DFT results

We ran BEEF-vdW on MnCaCl₄ [P2/m] and found that its largest spin moment on one atom is 4.492 μB.

We ran SOGGA on the (010) surface of Ti5V3C2N2 [Cm] (10.2 Å film) (remark: doubtful: differences from other cells or methods may come from unequal k-meshes, smearings or other settings) and found that its largest spin moment on one atom is 1.313 μB.

We ran r2SCAN meta-GGA on a neutral Cs vacancy in KCsO₂ [C2/c] (32-atom cell) (remark: doubtful: the cell's symmetry or starting geometry may have kept it from a lower structure) and found that its largest spin moment on one atom is 0.139 μB.

We ran DFT (PBEsol) on the (010) VK₂Cl₃F surface [Immm] (12.2 Å film) (remark: not the ground state) and found that its largest spin moment on one atom is 2.302 μB.

We ran HSEsol on a two-dimensional structure of ReNb₃Se₈ and found that its largest spin moment on one atom is 0.426 μB.

We ran HSE06 hybrid DFT on the (110) surface of PaCl₄ (protactinium tetrachloride) [I4₁/amd] (8.8 Å film) and found that its largest spin moment on one atom is 0.934 μB.

When TiF₂ (titanium difluoride) [Fm-3m] is calculated with HSE06 hybrid DFT, the largest spin moment on one atom is 1.780 μB.

We ran r²SCAN+rVV10 on Fe substituting for Mo in MoO3-II [P21/m] (1 in 8) and found that its largest spin moment on one atom is 3.872 μB.

When the (010) surface of VTaO4 [P21/c] (9.4 Å film) is calculated with r2SCAN meta-GGA, the largest spin moment on one atom is 1.667 μB.

When tavorite LiPVO₄F is calculated with r²SCAN+D3(BJ)-ATM (remark: doubtful: differences from other cells or methods may come from unequal k-meshes, smearings or other settings), the largest spin moment on one atom is 1.657 μB.

When NiRb₄O₄ [C2/m] is calculated with r2SCAN meta-GGA, the largest spin moment on one atom is 1.028 μB.

When Nb substituting for Ti in MgTiTa2O8 [C2] (1 in 4) is calculated with r²SCAN+D3(BJ) (remark: doubtful: differences from other cells or methods may come from unequal k-meshes, smearings or other settings), the largest spin moment on one atom is 0.480 μB.

When the (100) AuMnO₃ surface [P2₁/m] (17.8 Å film) is calculated with HSE06 hybrid DFT (remark: not the ground state), the largest spin moment on one atom is 3.465 μB.

We ran r2SCAN meta-GGA on SrB₂MnO₆ [R-3] and found that its largest spin moment on one atom is 2.671 μB.

We ran HSE06 hybrid DFT on the (001) Cr₂ScTe₄ surface [C2/m] (12.2 Å film) and found that its largest spin moment on one atom is 3.715 μB.

When a two-dimensional structure of HMnCl₃ [P-1] (1 layer) is calculated with r2SCAN meta-GGA (remark: not the ground state), the largest spin moment on one atom is 4.545 μB.

When a Mo dopant on a Nb site in NbLaNaKO₅ [P4/nmm] (1 in 4) is calculated with r²SCAN+D3(BJ)-ATM (remark: doubtful: differences from other cells or methods may come from unequal k-meshes, smearings or other settings), the largest spin moment on one atom is 0.514 μB.

When a neutral Ge-on-Br antisite (5-fold site) in Ba4GeBr4 [C2/m] (27-atom cell) is calculated with PBE0-1/3, the largest spin moment on one atom is 0.548 μB.

We ran HSE06 hybrid DFT on MgSnCoF6 [P312] and found that its largest spin moment on one atom is 2.736 μB.

We ran WC on a two-dimensional structure of CuC₄N₂H₄Cl₂ and found that its largest spin moment on one atom is 0.527 μB.

We ran PBE0 on a neutral Sb vacancy in In4PAsSb2 [I-42m] (32-atom cell) and found that its largest spin moment on one atom is 0.032 μB.

When MnLaCsCl₆ [P312] is calculated with DFT (PBEsol), the largest spin moment on one atom is 4.443 μB.

When a Mg dopant on an Ag site in AgKSiF₆ [P312] (1 in 6) is calculated with r2SCAN meta-GGA (remark: doubtful: the result may have an error that comes from the set-up or the analysis), the largest spin moment on one atom is 0.143 μB.

When CoSb₂O₃Br₂ [P-1] is calculated with r²SCAN+rVV10 (remark: not the ground state), the largest spin moment on one atom is 2.569 μB.